{"compound": "H/Si(001)-(2×1) (fully covered apart from the reacting sites)", "system": "band of the symmetric B-H stretch of BH2 bonded to Ge and Si (one mode per cell) at the reacting site after the step B2H6(g) → BH3* + BH3(g) (at the two atoms of one dimer (bare Si and bare Ge)), simulation cell of 2.4 nm²", "method": "r2SCAN+rVV10", "remark": "the product may have lower forms", "band position (harmonic approximation) [1/cm]": 2528, "anharmonic vibrational frequency in the Morse approximation [1/cm]": 2425, "harmonic band position after H → D exchange [1/cm]": 1823}
{"compound": "low quartz (O₂Si)", "system": "boron-magnesium pair (B_Si–Mg_Si), charge 0, C1 symmetry, local vibrational mode: the 2nd highest of 4", "method": "r2SCAN", "remark": "its lab check passed, but had no case like this", "harmonic wavenumber ν̃ [1/cm]": 1332, "harmonic LVM frequency for ¹⁰B instead of ¹¹B at the defect B site [1/cm]": 1366}
{"compound": "(0001) surface of β-Si₃N₄ bearing 6.0 NH₂ and 6.0 NH per square nanometer", "system": "loss peak (mostly the N-H stretch of weakly hydrogen-bonded NH bonded to two Si) in the infrared difference spectrum (after less before, reacting groups only, field normal to the surface, 20 cm-1 line width) of the step N-H* + SiMe3Cl → N-SiMe2Cl* + CH4, simulation cell of 1.5 nm²", "method": "r2SCAN+rVV10", "remark": "such values missed their lab check in r2SCAN+rVV10; the product may have lower forms", "band position (harmonic approximation) [1/cm]": 3395}